At the PBEsol level, the (100) surface of Fe2Pd6Cu in Fmmm (3.9 Å film) shows a density of electronic states g(E) within roughly 0.2 eV on either side of the Fermi level of 0.663 states/eV per atom, a spin polarisation near the Fermi level of -35.66 % and a maximum spin magnetic moment on a single atom of 3.266 Bohr magnetons. According to r2SCAN, a (110) thin film of PdAuIn2 (thickness ≈ 12 Å, Sb substituted for the outermost In) (remark: doubtful) has a density of electronic states g(E) within roughly 0.2 eV on either side of the Fermi level of 0.295 states/eV per atom.